Computed values

- cubic GaAs, Rh in an interstitial position (Rhᵢ), net magnetization 1 μB (q = 0), 0 μB (q = -1): DD-r2SCAN ΔQ (0/-1) 8.00 amu^½ Å, ΔR_max between charge states 0 and -1 0.71 Å
- 4H-SiC, C-site S adjacent to N in an interstitial position (S_C–Nᵢ), hexagonal C site, spin moment 0 μB in charge state +1 and 1 μB in charge state 0, metastable in charge state 0: HISS (remark: one charge is never the lowest (negative U)) ΔQ (+1/0) 1.33 amu^½ Å, ΔR_max between charge states +1 and 0 0.21 Å
- monoclinic HfO₂ (P2₁/c, monoclinic), O-site C adjacent to Hf-site Si (CO–SiHf), O sublattice position coordinated by 4 Hf atoms, mean separation 2.20 Å, total spin magnetization 1 μB (charge state -1), 0 μB (charge state -2): DFT-r2SCAN (remark: one charge is never the lowest (negative U)) ΔQ (-1/-2) 2.53 amu^½ Å, ΔR_max between charge states -1 and -2 0.12 Å
- c-Si, Ga on a lattice site adjacent to Se on a lattice site (GaSi–SeSi), net magnetization 0 μB (q = +1), 1 μB (q = 0): HISS ΔQ (+1/0) 0.83 amu^½ Å, ΔR_max between charge states +1 and 0 0.06 Å
- θ-Al₂O₃ (C2/m, monoclinic), O-site F (FO), at the O site with 3 Al neighbors (average distance 1.79 Å), spin moment 0 μB in the +1 charge state and 1 μB in the 0 charge state, with the +1 charge state in a metastable structure: DFT-r2SCAN (remark: one charge is never the lowest (negative U)) ΔQ (+1/0) 3.00 amu^½ Å, ΔR_max between charge states +1 and 0 0.44 Å
- wurtzite AlN (P6₃mc, hexagonal), Al-site C (CAl), net magnetization 1 μB (q = +2), 0 μB (q = +1): DD-r2SCAN ΔQ (+2/+1) 3.80 amu^½ Å, ΔR_max between charge states +2 and +1 0.64 Å
- hexagonal GaN, Ga-site Ca adjacent to a missing Ga atom (CaGa–VGa), net magnetization 2 μB (q = -2), 1 μB (q = -3): DFT-r2SCAN (remark: one charge is never the lowest (negative U); the pair isn't bound at some charges) ΔQ (-2/-3) 1.37 amu^½ Å, ΔR_max between charge states -2 and -3 0.08 Å
- cubic In₂O₃, In-site Os (OsIn), In sublattice position coordinated by 6 O atoms, mean separation 2.18 Å, total spin magnetization 3 μB (charge state +2), 2 μB (charge state +1): HISS ΔQ (+2/+1) 1.61 amu^½ Å, ΔR_max between charge states +2 and +1 0.11 Å